DFT results

According to DFT (PBE), TiSO5 in Pnma (+3% shear strain between [100] and [001]) has a mean distance to the nearest neighbour of 1.572 Å, a shortest distance from Ti to its first shell of neighbours of 1.795 Å and a longest distance from Ti to its first shell of neighbours of 2.179 Å. Experimentally, Rh (Fm-3m) has a shear modulus of 149 GPa, a Young's modulus of 386 GPa (293 K, 99% purity), a C11 of 413 GPa (single crystal), a C12 of 194 GPa (fcc, 300 K) and a C44 of 184 GPa (fcc, 300 K). At the GFN1-xTB (tight binding) level, Rh in Fm-3m shows a shear modulus (Hill average) of 83.35 GPa, a Young's modulus (Hill average) of 218.5 GPa, an elastic constant C11 of 295.5 GPa, an elastic constant C12 of 140.9 GPa and an elastic constant C44 of 87.65 GPa.